{"formula": "(001)-oriented polar orthorhombic Hf0.5Zr0.5O2 (space group Pca2_1) between short-circuited (0001)-oriented hafnium electrodes", "case": "8 cation planes thick, ordered alloy, hcp Hf strained to fit the film, abrupt single-domain model, polarization counted from cubic fluorite, polarized from bottom to top, with one O moved from the film's outermost layer into the electrode at the bottom interface, one per 79 Å², neutral cell, planes counted from the interface that the polarization points away from", "xc": "r2SCAN+rVV10", "remark": "not checked against measurements; the electrode is strained by up to 5.1%", "average atoms-in-molecules (AIM) charge per cation in cation layer 7 [e]": 2.66, "average atoms-in-molecules (AIM) charge per cation in cation layer 8 [e]": 2.07}
{"formula": "capacitor at V = 0 (film: wurtzite Al0.67Sc0.33N (0001), both electrodes: RuAl (001) with Ru termination)", "case": "8 cation planes thick, ordered alloy with zigzag chains of the rarer cation, CsCl-type RuAl strained to fit the film, abrupt single-domain model, polarized from bottom to top, with one N moved from the film's outermost layer into the electrode at the top interface, one per 83 Å², neutral cell, planes counted from the interface that the polarization points away from", "xc": "r2SCAN+rVV10", "remark": "not checked against measurements; the electrode is strained by up to 5.5%", "average atoms-in-molecules (AIM) charge per cation in cation layer 7 [e]": 2.22, "average atoms-in-molecules (AIM) charge per cation in cation layer 8 [e]": 2.04}